Simulation summary

Crystal; Symmetry; System; Theory; Remark; Result
uncovered (110) face of molybdenum; -; band of the antisymmetric Mo-N stretch of NH2 bonded to two Mo (2 modes per cell) at the reacting site after the step N2H4 → NH2* + NH2* (N2H4 dissociates at its N-N bond), cell area 1.1 nm²; GGA-PBEsol; "such values missed their lab check in r2SCAN+rVV10; the product may have lower forms"; intensity-weighted centroid of the harmonic frequencies 345 cm⁻¹
zinc-blende BN; -; boron self-interstitial, charge -1, Cs but nearly C2v symmetry, local vibrational mode: the highest of 3, mainly a stretch of N-B; r²SCAN; -; "vibrational frequency in the harmonic approximation 1701 cm⁻¹; harmonic vibrational frequency with the defect's ¹¹B replaced by ¹⁰B 1744 cm⁻¹; mode wavenumber in the harmonic approximation (one N 1.32 Å from the defect's B labelled as ¹⁵N rather than ¹⁴N) 1675 cm⁻¹"
low-cristobalite SiO2(101) (single-silanol coverage: 4.9 nm⁻²); -; "band of the Si-O stretch of O bonded to Mo and Si (mixed with the Mo-O stretch of O bonded to Mo and Si; one mode per cell) at the reacting site after the step O-MoCl4* + BEt3 → O-MoEtCl3* + BEt2Cl (earlier: MoCl5 binds at O-H and loses Cl as HCl), cell area 1.6 nm²"; rev-vdW-DF2; "such values missed their lab check in r2SCAN+rVV10; the product may have lower forms"; vibrational frequency in the harmonic approximation 969 cm⁻¹
surface-hydroxylated α-Al2O3(0001) with bridge-bonded OH at an areal density of 15.3 nm⁻²; -; band of the symmetric C-H stretch of CH3 bonded to Si (2 modes per cell) at the reacting site after the step O-H* + O-SiMe2(NMe2)* → (O)2SiMe2* + HNMe2 (earlier: SiMe2(NMe2)2 binds at O-H and loses NMe2 as HNMe2), cell area 1.4 nm²; r2SCAN+rVV10; "such values missed their lab check in r2SCAN+rVV10; the product may have lower forms"; "intensity-weighted centroid of the harmonic frequencies 3006 cm⁻¹; anharmonic frequency (Morse estimate) 2879 cm⁻¹; harmonic vibrational frequency upon H-to-D isotopic substitution 2161 cm⁻¹"
monoclinic ZrO2; -; complex formed by a silicon dopant on a zirconium site and an yttrium dopant on a zirconium site, charge -1, C1 symmetry, local vibrational mode: the highest of 3; HSE06 at r2SCAN's lattice; its lab check passed, but had no case like this; vibrational frequency in the harmonic approximation 929 cm⁻¹
amorphous InGaZnO4 with 6.9 OH per nm²; -; loss peak (mostly the O-H stretch of hydrogen-bonded OH bonded to Hf and In) in the infrared difference spectrum (after less before, reacting groups only, field normal to the surface, 20 cm-1 line width) of the step O-HfCl3* + H2O → O-HfCl2(OH)* + HCl (earlier: HfCl4 binds at O-H and loses Cl as HCl), 1.2 nm² cell; r2SCAN+rVV10; "such values missed their lab check in r2SCAN+rVV10; one small patch, and a learned potential made the glass; other bonds also changed, which the equation doesn't show; the product may have lower forms"; vibrational frequency in the harmonic approximation 2596 cm⁻¹
β-Si3N4(0001) with 6.0 NH2/nm² and 6.0 NH/nm²; -; band of the C-H stretch of CH3 bonded to N (one mode per cell) at the reacting site after the step N-Hf(NH2)(NEtMe)2* + NH3 → N-Hf(NH2)2(NEtMe)* + HNEtMe (earlier: Hf(NEtMe)4 binds at N-H and loses NEtMe as HNEtMe, then NH3 replaces the grafted group's NEtMe with NH2, releasing HNEtMe), cell area 1.5 nm²; rev-vdW-DF2; "such values missed their lab check in r2SCAN+rVV10; the product may have lower forms"; vibrational frequency in the harmonic approximation 2868 cm⁻¹
uncovered (111) face of iridium; -; band of the symmetric B-F stretch of F bonded to B (one mode per cell) at the reacting site before the step F* + BF2* → BF3 (earlier: BF3 dissociates at its bond to F), cell area 1.0 nm²; r2SCAN+rVV10; such values missed their lab check in r2SCAN+rVV10; vibrational frequency in the harmonic approximation 1105 cm⁻¹
2×1-reconstructed (100) face of silicon with one hydrogen atom chemisorbed on every dimer atom; -; "band of the C-C stretch of CH3 bonded to C (the highest in wavenumber of 3 such; 3 modes per cell) at the reacting site after the step Si-H* + Hf(NEt2)4 → Si-Hf(NEt2)3* + HNEt2, cell area 1.2 nm²"; GGA-PBEsol; the product may have lower forms; intensity-weighted centroid of the harmonic frequencies 1039 cm⁻¹
MgO(100), clean surface; -; "band of the rock of CH3 bonded to N (the 3rd highest in wavenumber of 3 such; 2 modes per cell) at the reacting site after the step SiMe3(NMe2) → SiMe3* + NMe2*, cell area 1.4 nm²"; r2SCAN+rVV10; "such values missed their lab check in r2SCAN+rVV10; the product may have lower forms"; "intensity-weighted centroid of the harmonic frequencies 1087 cm⁻¹; harmonic vibrational frequency upon H-to-D isotopic substitution 832 cm⁻¹"
a-Si2N2O with NH2, OH and NH surface densities of 1.7, 3.4 and 3.4 nm⁻²; -; "band of the Si-O stretch of OH bonded to Si (the higher in wavenumber of 2 such; 3 modes per cell), cell area 1.2 nm²"; rev-vdW-DF2; "such values missed their lab check in r2SCAN+rVV10; one small patch, and a learned potential made the glass"; intensity-weighted centroid of the harmonic frequencies 938 cm⁻¹
Ru(0001), with a quarter layer of O in hcp hollows (2×2); -; band of the symmetric C-H stretch of CH3 bonded to O (one mode per cell) at the reacting site after the step MeOH → OMe* + H* (MeOH dissociates at a bond to H), 1.0 nm² cell; GGA-PBEsol; "such values missed their lab check in r2SCAN+rVV10; the product may have lower forms"; vibrational frequency in the harmonic approximation 2937 cm⁻¹
uncovered (0001) face of cobalt; -; "band of the bend of CH bonded to two C and Co (mixed with the bend of CH bonded to two C; the 2nd highest in wavenumber of 3 such; 2 modes per cell) at the reacting site after the step aniline → NHPh* + H* (aniline dissociates at a bond to H), cell area 0.8 nm²"; r2SCAN+rVV10; "such values missed their lab check in r2SCAN+rVV10; the product may have lower forms"; "intensity-weighted centroid of the harmonic frequencies 1112 cm⁻¹; harmonic vibrational frequency upon H-to-D isotopic substitution 815 cm⁻¹"
hydroxylated monoclinic HfO2(-111), with 2.3 terminal OH and 2.3 bridging OH per nm²; -; band of the bend of OH bonded to Hf (one mode per cell) at the reacting site before the step O-H* + Ru(EtCp)(dmpd) → O-Ru(EtCp)* + Hdmpd (dmpd = 2,4-dimethylpentadienyl), 1.3 nm² cell; rev-vdW-DF2; such values missed their lab check in r2SCAN+rVV10; vibrational frequency in the harmonic approximation 680 cm⁻¹
uncovered (110) face of tungsten; -; "band of the antisymmetric N-C stretch of CH3 bonded to N (mixed with the rock of CH3 bonded to N; the lower in wavenumber of 2 such; one mode per cell) at the reacting site after the step SiMe3(NMe2) → SiMe3* + NMe2*, cell area 1.1 nm²"; GGA-PBEsol; "such values missed their lab check in r2SCAN+rVV10; the product may have lower forms"; vibrational frequency in the harmonic approximation 988 cm⁻¹
Ge-I; -; complex formed by substitutional carbon and substitutional indium, at the measured lattice, charge -1, C3v symmetry, local vibrational mode: the 2nd highest of 2, mainly a stretch of In-C; HSE; -; ω_harm (64-site cell, 1 k-point) 528 cm⁻¹
zinc-blende ZnS; F-43m; complex formed by an aluminum dopant on a zinc site and a hydrogen interstitial, charge 0, C3v symmetry, local vibrational mode: the 3rd highest of 5, 2-fold degenerate; r²SCAN; -; "vibrational frequency in the harmonic approximation 425 cm⁻¹; ω_harm (64-site cell, 1 k-point) 423 cm⁻¹"
CuAu-type In0.5Ga0.5As; -; complex formed by a carbon dopant on an arsenic site and a carbon dopant on an arsenic site, In and Ga in alternate (001) planes (the real alloy is mostly random), charge +2, C1 symmetry, local vibrational mode: the 3rd highest of 4 found about its light atoms; HSE06 at r2SCAN's lattice; -; ω_harm (64-site cell, 1 k-point) 308 cm⁻¹
wurtzite GaN; P63mc; complex formed by a calcium dopant on a gallium site and a beryllium interstitial, charge +1, C1 but nearly Cs symmetry, local vibrational mode: the 6th highest of 9 found about its light atoms, in a phonon gap; r²SCAN; "its lab check passed, but had no case like this; further local modes may be missing"; vibrational frequency in the harmonic approximation 500 cm⁻¹
(10-10) face of AlN whose topmost Al atoms each carry one OH and whose topmost N atoms each carry one H; -; band of the torsion of OH bonded to Al (one mode per cell) at the reacting site after the step O-H* + SiMe3(NMe2) → O-SiMe3* + HNMe2, cell area 0.9 nm²; r2SCAN+rVV10; "the product may have lower forms; less sure, as it couples to atoms that were held"; "vibrational frequency in the harmonic approximation 578 cm⁻¹; harmonic vibrational frequency upon H-to-D isotopic substitution 417 cm⁻¹"
c-In2O3; -; complex formed by a carbon dopant on an oxygen site and a fluorine dopant on an oxygen site, charge -1, C1 symmetry, local vibrational mode: the highest of 3; r²SCAN; its lab check passed, but had no case like this; "vibrational frequency in the harmonic approximation 749 cm⁻¹; vibrational frequency in the harmonic approximation with the defect's C labelled as ¹³C rather than ¹²C 722 cm⁻¹"
InP(110), clean surface; -; band of the antisymmetric Hf-Cl stretch of Cl bonded to Hf and In (one mode per cell) at the reacting site after the step HfCl4 → HfCl3* + Cl*, cell area 1.5 nm²; GGA-PBEsol; the product may have lower forms; vibrational frequency in the harmonic approximation 354 cm⁻¹
HfSiO4; I41/amd; P on Si's site next to Si on Hf's site, charge +1, Cs symmetry, local vibrational mode: the highest of 2; HSE06 at r2SCAN's lattice; "its lab check passed, but had no case like this; the structure may be metastable in r2SCAN; may lie within the host's longitudinal optical band"; vibrational frequency in the harmonic approximation 1179 cm⁻¹